{"formula": "AlN(0001):NH2(0.75 ML)+NH3(0.25 ML) on top Al atoms", "case": "recoil ejection of H from the surface, kick along the outward normal to the H atom, which has 1 H-N bond to the surface and is outermost, 1.00 nm² cell at 0 K", "xc": "r²SCAN", "remark": "on a coarse k-mesh that may miss the band edges", "calculated electronic band gap of the surface slab before the recoil impulse [eV]": 3.30}
{"formula": "Cl-passivated Si(111) (one Cl per top-layer Si) after substitution of F for Cl at 7.8 nm⁻²", "case": "recoil ejection of F from the surface, kick along the outward normal to the F atom, which has 1 F-Si bond to the surface and is outermost, 1.15 nm² cell at 0 K", "xc": "r²SCAN", "remark": "on a coarse k-mesh that may miss the band edges", "calculated electronic band gap of the surface slab before the recoil impulse [eV]": 1.34}